Simulation summary

crystal  space group  lab value  method  result
In3AgPdNiGd3  No. 174  -  r²SCAN  electric field gradient (EFG) V_zz at silver nuclei 9.52 ×10²¹ V/m²; electric field gradient asymmetry η at the silver nucleus 0.00; electric field gradient (EFG) V_zz at indium nuclei -2.82 ×10²¹ V/m²; electric field gradient asymmetry η at the indium nucleus 0.39; In quadrupolar coupling constant C_Q (absolute value) 52.6 MHz; frequency of the uppermost In NQR line 8.66 MHz
MgPd3As  C2/m  -  r²SCAN  worst-axis resistivity scaling figure of merit ρ_0 × λ 24.6 ×10⁻¹⁶ Ω m²
Al2FeMn  No. 123  -  r²SCAN  PDOS(E_F) of manganese 3d orbitals per eV per atom of Mn 0.51; PDOS(E_F) of iron 3d orbitals per eV per atom of Fe 0.70; PDOS(E_F) of aluminum 3p orbitals per eV per atom of Al 0.23
VTiY2O6  No. 14  -  r²SCAN+U  electric field gradient (EFG) V_zz at yttrium nuclei -8.00 ×10²¹ V/m²; electric field gradient asymmetry η at the yttrium nucleus 0.60; electric field gradient (EFG) V_zz at titanium nuclei -1.34 ×10²¹ V/m²; electric field gradient asymmetry η at the titanium nucleus 0.78; Ti quadrupolar coupling constant C_Q (absolute value) 8.01 MHz; frequency of the uppermost Ti NQR line 1.61 MHz
Bi4Ti3Ca  No. 69  -  r²SCAN  real part of the dielectric function at 633 nm 0.43; imaginary part of the dielectric function at 633 nm 21
Sn4Pt4Sc3  No. 71  -  r²SCAN  ε_2^inter(3 eV) 16; ε_2^inter(5 eV) 8.9
SnFeLa  No. 129  -  r²SCAN  ω_p 1.86 eV; root-mean-square Fermi velocity 2.53 ×10⁵ m/s; λ × ρ_0 37.8 ×10⁻¹⁶ Ω m²; lowest plasma frequency ω_p 1.67 eV; plasma frequency along the direction where it is highest 1.95 eV; product of bulk resistivity and mean free path (ρ_0λ) along the optimal axis 36.2 ×10⁻¹⁶ Ω m²
SnLiNaF6  No. 163  -  r²SCAN with spin–orbit coupling  r²SCAN bandgap including SOC 6.45 eV
ordered PaTe0.5S0.5  No. 166  -  r²SCAN  formation enthalpy -1.25 eV/atom
NbLiO3  No. 12  NbLiO3 (R3c): band gap 4.0 eV (approximate)  r²SCAN with spin–orbit coupling  r²SCAN bandgap including SOC 4.07 eV
Ag3LiCs2F12  No. 148  -  HSE  computed min. direct gap 3.66 eV; computed band-gap energy (incl. SOC) 3.61 eV
NbCrTe4  No. 10  -  r²SCAN+rVV10  ω_p 1.23 eV; root-mean-square Fermi velocity 2.74 ×10⁵ m/s; λ × ρ_0 102 ×10⁻¹⁶ Ω m²; lowest plasma frequency ω_p 0.40 eV; plasma frequency along the direction where it is highest 1.64 eV; product of bulk resistivity and mean free path (ρ_0λ) along the optimal axis 62.9 ×10⁻¹⁶ Ω m²
GaCuSeS  No. 9  -  r²SCAN shifted to the HSE06 gap  n(589 nm, E ⊥ ab) 2.99; refractive index n_b at 589 nm 3.05; refractive index at 589 nm for light polarized along a 3.06
MoBr3  P63/mcm  -  r²SCAN+U+rVV10  largest magnetic moment from the spin density integrated over an atomic sphere 2.25 Bohr magnetons; mean spin splitting ⟨ΔE_s⟩ of the filled bands (topmost 1 eV) 0.021 eV; splitting between spin-up and spin-down bands averaged over the bottom 1 eV of empty states 0.047 eV; ΔE (lowest non-altermagnetic order minus lowest altermagnetic order) 0.6 meV per magnetic atom
MnZnAsO6  No. 163  -  r²SCAN+U  atomic volume 9.9 Å³ per atom
C5H16Cl2O9P2Zn  No. 2  -  r²SCAN+rVV10  m_e* 20.00 m₀
spinel Rh2MgO4  -  -  r²SCAN with spin–orbit coupling  hole-band spin splitting 0.00 meV; valence-band spin-splitting coefficient α 0.00 eV Å; spin-orbit-induced spin splitting in the conduction band 0.00 meV; spin-splitting coefficient α for conduction electrons 0.00 eV Å
Hf2Ni3Sn2  R3m  -  r²SCAN  computed band-gap energy (incl. SOC) 0.00 eV
Ti3CrS6  No. 163  -  r²SCAN  formation enthalpy -1.49 eV/atom
C11H16N6O6  No. 2  -  r²SCAN+rVV10  formation enthalpy -0.49 eV/atom
AuGeS  Pca21  -  r²SCAN  Au 5d PDOS per atom integrated over occupied states 9.4; occupied Au 5d band centre relative to E_F -5.17 eV; Ge 4s PDOS per atom integrated over occupied states 1.7; occupied Ge 4s band centre relative to E_F -8.26 eV; Ge 4p PDOS per atom integrated over occupied states 2.4; occupied Ge 4p band centre relative to E_F -4.21 eV
Ni5ScB2  No. 71  -  r²SCAN  ε_2^inter(0.5 eV) 49; ε_2^inter(0.75 eV) 50; ε_2^inter(1 eV) 56; ε_2^inter(1.25 eV) 43; ε_2^inter(1.5 eV) 34; ε_2^inter(2 eV) 22
Ca2Ag2Sn  C2/c  -  r²SCAN  spectral width of the hyperbolic regime 0.00 eV; interband ε_2 averaged over 800–2500 nm 39
AlEr2Si2  No. 71  -  r²SCAN  D(E_F) 0.45 per eV per atom
ZnMnP2O7  P-1  -  r²SCAN+U shifted to the HSE06 gap  direct-transition absorption onset at α = 1 × 10⁴ cm⁻¹ 6.22 eV; computed E_onset − E_g 1.19 eV; direct-transition absorption onset at α = 10 × 10⁴ cm⁻¹ 7.77 eV; direct absorption coefficient at 589 nm 0.00 per μm; limiting efficiency of a 0.5-micrometre-thick solar cell based on the direct absorption spectrum 0.0 %
Al3Fe8Hf  No. 156  -  r²SCAN  worst-axis resistivity scaling figure of merit ρ_0 × λ 57.6 ×10⁻¹⁶ Ω m²
Sc3NiIr2  P4/mmm  -  r²SCAN  PDOS(E_F) of scandium 3d orbitals per eV per atom of Sc 0.29; PDOS(E_F) of nickel 3d orbitals per eV per atom of Ni 0.54; PDOS(E_F) of iridium 5d orbitals per eV per atom of Ir 0.25
NiMn2Ti3P6O24  No. 146  -  r²SCAN+U  absolute difference between majority- and minority-spin VBM energies 0.25 eV; energy of the other spin channel's band edge above the conduction band minimum 0.00 eV
La3NiPt2Sn3  P-62m  -  r²SCAN  Ni quadrupolar coupling constant C_Q (absolute value) 11.0 MHz; frequency of the uppermost Ni NQR line 5.52 MHz; electric field gradient (EFG) V_zz at tin nuclei 9.02 ×10²¹ V/m²; electric field gradient asymmetry η at the tin nucleus 0.65
IrNi2Fe2  No. 12  -  r²SCAN  magnetic moment per atom 1.65 μ_B/atom
Ir3MnV2  No. 65  -  r²SCAN  real part of the dielectric function at 633 nm 8.0; imaginary part of the dielectric function at 633 nm 41
Y2Ir3Zn  R-3m  -  r²SCAN  CIE 1976 lightness 78; CIE a* 0.00; CIE 1976 b* coordinate -3; chroma in the CIE L*a*b* colour space 3